First-principles data

[PBEsol ΔSCF on r²SCAN+rVV10 geometries] adsorbate-free Cu (111) facet, C atom (bonded to O and Co; one of 2 alike) of intact adsorbed Co2(CO)8, adsorbed at a surface density of 1.14 × 10¹⁴ per cm² (remark: its lab check passed, but had no case like this; at best metastable, as a reacted form is lower; a charge-transfer final state, so the main line may lie higher): C 1s BE (vs. EF, one-point calibration to experiment) = 286.67 eV
[HSE06 ΔSCF on r²SCAN+rVV10 geometries] α-cristobalite SiO2(101) with 4.9 Q³ silanols/nm², C atom (in C8H17CoN2; bonded to 3 H and C; C-C 1.50 Å) of the adsorbed product of the step O-H* + Co(iPr-amd)2 → O-Co(iPr-amd)* + HiPr-amd (iPr-amd = N,N'-diisopropylacetamidinato), adsorbed at a surface density of 0.61 × 10¹⁴ per cm² (remark: its lab check passed, but had no case like this; the product may have lower forms): EB(C 1s) (adsorbate-free surface E_vac = 0, calibrated to one experimental line) = 290.98 eV
[r²SCAN ΔSCF on r²SCAN+rVV10 geometries] bare (001) surface of monoclinic HfO2, C atom (in C4H13N2Si; bonded to 3 H and N; one of 4 alike) of reacted SiH(NMe2)3 (split into C4H13N2Si (on Hf and O) and C2H6N (on Hf)), adsorbed at a surface density of 0.95 × 10¹⁴ per cm² (remark: its lab check passed, but had no case like this; the surface is metastable, as it has a lower form; other products may be lower): EB(C 1s) (adsorbate-free surface E_vac = 0, calibrated to one experimental line) = 291.31 eV
[PBEsol ΔSCF on r²SCAN+rVV10 geometries] adsorbate-free Pd (111) facet, C atom (in C2H5; bonded to 2 H and C, and to Pd of the surface; one of 2 alike) of reacted AlEt3 (split into C2H5Al (on Pd) and 2 × C2H5 (on Pd)), adsorbed at a surface density of 0.95 × 10¹⁴ per cm² (remark: its lab check passed, but had no case like this; other products may be lower): C 1s BE (vs. EF, one-point calibration to experiment) = 283.29 eV
[r²SCAN ΔSCF on r²SCAN+rVV10 geometries] adsorbate-free Ta (110) facet, C atom (in C5H12AlO; bonded to H, O and 2 C) of reacted AlMe2(OiPr) (split into C5H12AlO (on Ta) and H (on Ta)), adsorbed at a surface density of 0.81 × 10¹⁴ per cm² (remark: its lab check passed, but had no case like this; other products may be lower): C 1s BE (vs. EF, one-point calibration to experiment) = 286.72 eV
[r²SCAN ΔSCF on r²SCAN+rVV10 geometries] symmetrically dimerized bare diamond(100)(2×1) surface, surface C atom (bonded to 3 C, and to N of the adsorbate; 0.1 Å above the adsorbate-free surface's top heavy atom) beside reacted Hf(NMe2)4 (split into C8H23HfN4 (on C) and H (on C)), adsorbed at a surface density of 0.99 × 10¹⁴ per cm² (remark: its lab check passed, but had no case like this; other products may be lower): EB(C 1s) (adsorbate-free surface E_vac = 0, calibrated to one experimental line) = 291.11 eV, binding energy offset of the carbon 1s photoemission peak from the substrate's own peak = 0.16 eV, C 1s BE shift from the substrate line (initial-state part only) = 0.32 eV, ΔBE_final(C 1s) vs. substrate peak = -0.16 eV
[PBEsol ΔSCF on r²SCAN+rVV10 geometries] bare W(110), C atom (in C5H4; bonded to H and 2 C, and to 2 W of the surface; one of 2 alike) of the adsorbed product of the step C5H5* → C5H4* + H* (earlier: Cp is adsorbed alone), coverage 0.88 per nm² (remark: its lab check passed, but had no case like this; the product may have lower forms): C 1s BE (vs. EF, one-point calibration to experiment) = 284.92 eV
[HSE06 ΔSCF on r²SCAN+rVV10 geometries] bare (-111) surface of monoclinic ZrO2, C atom (bonded to 2 H and 2 C; one of 2 alike) of intact adsorbed BuSH, adsorbed at a surface density of 0.75 × 10¹⁴ per cm² (remark: its lab check passed, but had no case like this; at best metastable, as a reacted form is lower): EB(C 1s) (adsorbate-free surface E_vac = 0, calibrated to one experimental line) = 289.91 eV
[PBEsol ΔSCF on r²SCAN+rVV10 geometries] H/Ru(0001) (1 ML, fcc hollow), C atom (in C8H21HfO4; bonded to 3 H and C; C-C 1.52 Å; one of 3 alike) of reacted Hf(OEt)4 (turned into C8H21HfO4 (with H from the slab, on Ru)), adsorbed at a surface density of 0.63 × 10¹⁴ per cm² (remark: its lab check passed, but had no case like this; other products may be lower): C 1s BE (vs. EF, one-point calibration to experiment) = 284.53 eV
[r²SCAN ΔSCF on r²SCAN+rVV10 geometries] non-crystalline Al2O3 carrying 7.2 OH per nm² of surface, C atom (in C12H31MoN4; bonded to N and 3 C; one of 2 alike) of reacted Mo(NtBu)2(NMe2)2 (turned into C12H31MoN4 (with H from the slab, on O)), adsorbed at a surface density of 0.45 × 10¹⁴ per cm² (remark: its lab check passed, but had no case like this; one small patch, and a learned potential made the glass; the surface is metastable, as it has a lower form; other products may be lower): EB(C 1s) (adsorbate-free surface E_vac = 0, calibrated to one experimental line) = 291.49 eV
[PBEsol ΔSCF on r²SCAN+rVV10 geometries] clean β-Ga2O3(010) surface, C atom (in CHO2; bonded to H and 2 O) of reacted HCOOH (split into CHO2 (on Ga) and H (on O)), adsorbed at a surface density of 0.73 × 10¹⁴ per cm² (remark: its lab check passed, but had no case like this; the surface is metastable, as it has a lower form; other products may be lower; less sure, as electrons probably drifted into a level that the hole pulls down): EB(C 1s) (adsorbate-free surface E_vac = 0, calibrated to one experimental line) = 294.84 eV
[PBEsol ΔSCF on r²SCAN+rVV10 geometries] (0001)-oriented hexagonal La2O3 with a hydroxylated surface carrying 10.0 OH sites per nm², C atom (in C2H6In; bonded to 3 H and In; one of 2 alike) of the adsorbed product of the step O-H* + InMe3 → O-InMe2* + CH4, adsorbed at a surface density of 0.83 × 10¹⁴ per cm² (remark: its lab check passed, but had no case like this; one of several forms of this termination; the surface is metastable, as it has a lower form; the product may have lower forms; a little less sure, as it converged slowly): EB(C 1s) (adsorbate-free surface E_vac = 0, calibrated to one experimental line) = 288.05 eV
[RPBE ΔSCF on r²SCAN+rVV10 geometries] adsorbate-free Co (0001) facet, C atom (bonded to 2 H and 2 C; one of 2 alike) of intact adsorbed (benzene)(1,3-cyclohexadiene)ruthenium, adsorbed at a surface density of 1.19 × 10¹⁴ per cm² (remark: its lab check passed, but had no case like this; partly dissociated, with a bond stretched by over 18%; the hole is probably overscreened in this small cell; a charge-transfer final state, so the main line may lie higher): C 1s BE (vs. EF, one-point calibration to experiment) = 284.83 eV
[HSE06 ΔSCF on r²SCAN+rVV10 geometries] clean β-Si3N4(0001) surface, C atom (bonded to N and 3 C) of intact adsorbed Ta(NtBu)(NEt2)3, adsorbed at a surface density of 0.67 × 10¹⁴ per cm² (remark: its lab check passed, but had no case like this; the surface is metastable, as it has a lower form): EB(C 1s) (adsorbate-free surface E_vac = 0, calibrated to one experimental line) = 291.91 eV
[r²SCAN ΔSCF on r²SCAN+rVV10 geometries] bare Ge(100), with buckled dimers (p(2×2)), C atom (in C8H24N4Ta; bonded to 3 H and N; one of 8 alike) of reacted Ta(NMe2)5 (split into C8H24N4Ta (on Ge) and C2H6N (on Ge)), coverage 0.78 per nm² (remark: its lab check passed, but had no case like this; other products may be lower): EB(C 1s) (adsorbate-free surface E_vac = 0, calibrated to one experimental line) = 291.08 eV
[r²SCAN ΔSCF on r²SCAN+rVV10 geometries] clean NiSi(010) (Pnma setting, b the shortest axis), C atom (bonded to 3 H and C; one of 4 alike) of intact adsorbed Zr(NEtMe)4, adsorbed at a surface density of 0.44 × 10¹⁴ per cm² (remark: its lab check passed, but had no case like this; the thin slab distorts; the surface is metastable, as it has a lower form; partly dissociated, with a bond stretched by over 18%): C 1s BE (vs. EF, one-point calibration to experiment) = 284.64 eV
[r²SCAN ΔSCF on r²SCAN+rVV10 geometries] (OH + H)/GaAs(110) (one Ga-OH bond per top Ga, one As-H bond per top As), C atom (in C2H6In; bonded to 3 H and In; one of 2 alike) of the adsorbed product of the step O-H* + InMe3 → O-InMe2* + CH4, adsorbed at a surface density of 0.74 × 10¹⁴ per cm² (remark: its lab check passed, but had no case like this; the surface is metastable, as it has a lower form; the product may have lower forms): EB(C 1s) (adsorbate-free surface E_vac = 0, calibrated to one experimental line) = 288.22 eV
[r²SCAN ΔSCF on r²SCAN+rVV10 geometries] bixbyite-phase In2O3(111) after hydroxylation, with 3.4 OH/nm² in bridging positions, C atom (in CH4GaO; bonded to 3 H and Ga) of the adsorbed product of the step O-GaMe2* + H2O → O-GaMe(OH)* + CH4 (earlier: GaMe3 binds at O-H and loses Me as CH4), adsorbed at a surface density of 0.56 × 10¹⁴ per cm² (remark: its lab check passed, but had no case like this; the product may have lower forms): EB(C 1s) (adsorbate-free surface E_vac = 0, calibrated to one experimental line) = 288.42 eV
[PBEsol ΔSCF on r²SCAN+rVV10 geometries] H-terminated Si0.5Ge0.5(100)-(2×1) (one H per dimer atom), C atom (in CH3Zn; bonded to 3 H and Zn) of reacted ZnMe2 (split into CH3Zn (on Ge) and CH3 (on Si)), adsorbed at a surface density of 0.82 × 10¹⁴ per cm² (remark: its lab check passed, but had no case like this; one random arrangement of the alloy; other products may be lower; a charge-transfer final state, so the main line may lie higher): EB(C 1s) (adsorbate-free surface E_vac = 0, calibrated to one experimental line) = 288.65 eV
[HSE06 ΔSCF on r²SCAN+rVV10 geometries] amorphous InGaZnO4 with 6.9 OH per nm², C atom (in C4H12N2Zr; bonded to 3 H and N; one of 4 alike) of the adsorbed product of the step O-H* + O-Zr(NMe2)3* → (O)2Zr(NMe2)2* + HNMe2 (earlier: Zr(NMe2)4 binds at O-H and loses NMe2 as HNMe2), coverage 0.86 per nm² (remark: its lab check passed, but had no case like this; one small patch, and a learned potential made the glass; the surface is metastable, as it has a lower form; the product may have lower forms): EB(C 1s) (adsorbate-free surface E_vac = 0, calibrated to one experimental line) = 290.13 eV
[r²SCAN ΔSCF on r²SCAN+rVV10 geometries] clean AlN(10-10), C atom (bonded to O and W; C-O 1.14 Å, C-W 2.05 Å; one of 2 alike) of intact adsorbed W(CO)6, adsorbed at a surface density of 1.08 × 10¹⁴ per cm² (remark: its lab check passed, but had no case like this; at best metastable, as a reacted form is lower; a bond of the surface opens): EB(C 1s) (adsorbate-free surface E_vac = 0, calibrated to one experimental line) = 290.63 eV
[r²SCAN ΔSCF on r²SCAN+rVV10 geometries] (2×2)-O_fcc/Ir(111) at θ_O = 0.25, C atom (in CO; bonded to O, and to O of the surface) of reacted Cr(CO)6 (split into C4CrO4 (on Ir), CO2 (with O from the slab, with no bond to the surface) and CO (on Ir)), adsorbed at a surface density of 0.98 × 10¹⁴ per cm² (remark: its lab check passed, but had no case like this; other products may be lower): C 1s BE (vs. EF, one-point calibration to experiment) = 289.12 eV